Computed values

the aqueous cleavage of the Zr-O bond of Zr(OH)2F-OZr(OH)3 (a cluster model of ZrO2) by H2O2 (keeping its O-O bond), 3 further explicit waters, etchant at 1 mol/L, a path on which the metal first binds the new group by ωB97M-V/C-PCM//B3LYP-D4 (remark: this method missed its lab check; includes the metal's uptake of water; the metal may hold too few waters; forms with a further bridge, which can be much lower, were left out) → Gibbs energy of the reactant complex relative to the separated reactants (25 °C) -105.4 kJ/mol, Gibbs energy of the first transition state relative to the separated reactants (Zr-O forms, 25 °C) -97.2 kJ/mol, Gibbs energy of the first intermediate relative to the separated reactants (with the bond whole and a new group other than water on the metal, 25 °C) -127.2 kJ/mol, Gibbs energy of the second transition state relative to the separated reactants (H transfer, 25 °C) -114.9 kJ/mol, Gibbs energy of the third intermediate relative to the separated reactants (with the bond whole and a new group other than water on the metal, 25 °C) -139.5 kJ/mol
aqueous cleavage of the Si-H bond of Si(OSiH3)(SiH3)2-H (a cluster model of silicon's native oxide) by F⁻ with NH4⁺, 1 M pre-complexed etchant, +3 explicit H2O, associative route by ωB97M-V/SMD//B3LYP-D4 (remark: this method missed its lab check) → Gibbs energy of the reactant complex relative to the separated reactants (25 °C) 14.8 kJ/mol, Gibbs energy of the intermediate relative to the separated reactants (adduct, 25 °C) 26.6 kJ/mol, Gibbs energy of the second transition state relative to the separated reactants (Si-H breaks and H transfer, 25 °C) 75.0 kJ/mol, Gibbs energy of the product complex relative to the separated reactants (25 °C) -49.1 kJ/mol
cleavage of the Si-O bond of Si(OH)2-O by HF with H3PO4 in aqueous solution, ring Si(OH)2O(SiH2O) (cluster model of strained SiO2), 1 M pre-complexed etchant, +3 explicit H2O, associative route by ωB97M-V/SMD//B3LYP-D4 (remark: this method missed its lab check) → Gibbs energy of the reactant complex relative to the separated reactants (25 °C) 16.1 kJ/mol, Gibbs energy of the first transition state relative to the separated reactants (Si-F forms and H transfer, 25 °C) 22.3 kJ/mol, Gibbs energy of the intermediate relative to the separated reactants (adduct, 25 °C) -17.9 kJ/mol, Gibbs energy of the product complex relative to the separated reactants (25 °C) -96.3 kJ/mol
aqueous-phase oxidation of the Ge-Ge bond of Ge(GeH3)2(OH)-GeH3 (Ge cluster model) by H2O2 + F⁻, 3 additional explicit water molecules, 1 M preassociated etchant, stepwise oxidation by ωB97M-V/SMD//B3LYP-D4 (remark: this method missed its lab check) → Gibbs energy of the reactant complex relative to the separated reactants (25 °C) 7.9 kJ/mol, Gibbs energy of the intermediate relative to the separated reactants (adduct, 25 °C) 71.4 kJ/mol, Gibbs energy of the second transition state relative to the separated reactants (Ge-O forms, Ge-Ge breaks, O-O breaks and H transfer, 25 °C) 129.1 kJ/mol, Gibbs energy of the product complex relative to the separated reactants (25 °C) -353.3 kJ/mol
the aqueous oxidation of the Si-Si bond of SiH(OH)-Si on an edge of a ten-atom cage cut from silicon and capped with H, as on a (100) face (a cluster model of silicon) by H2O2 with HF, 3 further explicit waters, etchant at 1 mol/L, its parts already together, multistep oxidation by PBE0-D3(BJ)/SMD//B3LYP-D4 (remark: this method missed its lab check) → Gibbs energy of the reactant complex relative to the separated reactants (25 °C) 7.7 kJ/mol, Gibbs energy of the first transition state relative to the separated reactants (Si-O forms and 5 H transfers, 25 °C) 58.8 kJ/mol, Gibbs energy of the intermediate relative to the separated reactants (adduct, 25 °C) 46.9 kJ/mol, Gibbs energy of the second transition state relative to the separated reactants (Si-O forms, Si-Si breaks, O-O breaks and 3 H transfers, 25 °C) 67.2 kJ/mol, Gibbs energy of the product complex relative to the separated reactants (25 °C) -467.4 kJ/mol
H2O2-mediated Al–O bond scission in the Al2O3 model cluster AlF2(H2O)-OAl(OH)2(H2O) in water without cleavage of the etchant's O–O bond, 3 additional explicit water molecules, 1 M etchant, pathway in which the metal first binds the incoming group by LC-ωPBE-D3(BJ)/SMD//B3LYP-D4 (remark: this method missed its lab check; includes the metal's uptake of water; the metal may hold too few waters; forms with a further bridge, which can be much lower, were left out) → Gibbs energy of the reactant complex relative to the separated reactants (25 °C) -32.3 kJ/mol, Gibbs energy of the first intermediate relative to the separated reactants (with the bond whole and a new group other than water on the metal, 25 °C) -24.6 kJ/mol, Gibbs energy of the second transition state relative to the separated reactants (2 H transfers, 25 °C) -1.9 kJ/mol, Gibbs energy of the second intermediate relative to the separated reactants (with the bond whole and a new group other than water on the metal, 25 °C) -18.0 kJ/mol, Gibbs energy of the third transition state relative to the separated reactants (Al-O breaks, 25 °C) 30.2 kJ/mol
oxidative attack by H2O2 on the Si–H bond of SiH(OH)2-H in water, concerted oxidation with 3 additional explicit waters, etchant concentration 1 mol L⁻¹ by DLPNO-CCSD(T)/CBS//B3LYP-D4 plus ωB97M-V/SMD solvation (remark: this method missed its lab check) → Gibbs energy of the reactant complex relative to the separated reactants (25 °C) 24.8 kJ/mol, Gibbs energy of the transition state relative to the separated reactants (Si-O forms, H-O forms, Si-H breaks and O-O breaks, 25 °C) 121.0 kJ/mol, Gibbs energy of the product complex relative to the separated reactants (25 °C) -445.5 kJ/mol
HF/H3PO4 attack on the Si–O bond of Si(NH2)3–OSiH3 (SiON cluster model) in water, 1 M pre-complexed etchant, +3 explicit H2O, associative route by r²SCAN-D4/SMD//B3LYP-D4 (remark: this method missed its lab check) → Gibbs energy of the reactant complex relative to the separated reactants (25 °C) -15.3 kJ/mol, Gibbs energy of the first transition state relative to the separated reactants (Si-F forms and H transfer, 25 °C) -10.3 kJ/mol, Gibbs energy of the first intermediate relative to the separated reactants (adduct, 25 °C) -68.3 kJ/mol, Gibbs energy of the second transition state relative to the separated reactants (H transfer, 25 °C) -69.7 kJ/mol, Gibbs energy of the second intermediate relative to the separated reactants (adduct, 25 °C) -88.6 kJ/mol, Gibbs energy of the third intermediate relative to the separated reactants (adduct, 25 °C) -68.8 kJ/mol